Simulation summary

crystal & space group & theory & result & measured \\
\hline
Cd$_3$AsI$_3$ & Amm2, #38 & r2SCAN+rVV10 & density 5.11 g/cm³; cohesive energy 2.12 eV/atom & - \\
BiY & Pm$\bar{3}$m, #221 & r²SCAN & energy of formation -0.73 eV/atom & BiY (NaCl type, Fm-3m): formation enthalpy -44 kcal/mol \\
ThCsICl$_3$F & Pnma, #62 & r2SCAN+rVV10 & volume 36.9 Å³/atom & - \\
Cd$_2$RhH & P4/mmm, #123 & r²SCAN & density 7.91 g/cm³; cohesive energy 2.50 eV/atom; states at Fermi level 0.28 per eV per atom & - \\
BiCaLi & P4/nmm, #129 & HSE & calculated band gap 1.32 eV & - \\
ordered Na$_{0.2}$Li$_{0.8}$F & R$\bar{3}$m, #166 & r²SCAN & energy of formation -3.10 eV/atom & - \\
double perovskite UMgBa$_2$O$_6$ & - & HSE & energy of formation -3.17 eV/atom & formation enthalpy -3245.9 kJ/mol (perovskite type, 298.15 K, solution calorimetry) \\
AlTlRbF$_5$ & P$\bar{6}$m2, #187 & r²SCAN & volume 17.8 Å³/atom & - \\